DFT results

When Ba3Zr2VO9 (C2/m) is calculated with r2SCAN+U, the B/G is 1.59, the v_l is 6.88 km s⁻¹, the sound velocity v_T (shear mode) is 4.03 km s⁻¹, the average speed of sound is 4.46 km s⁻¹, the Debye temp. is 552 K and the minimum lattice contribution to the thermal conductivity is 1.4 W/m-K. We ran DFT-r2SCAN on ordered ZnSe0.75S0.25 (P-43m) and found that its B/G is 2.17, its v_l is 4.67 km s⁻¹, its sound velocity v_T (shear mode) is 2.50 km s⁻¹, its average speed of sound is 2.79 km s⁻¹, its Debye temp. is 297 K and its minimum lattice contribution to the thermal conductivity is 0.69 W/m-K.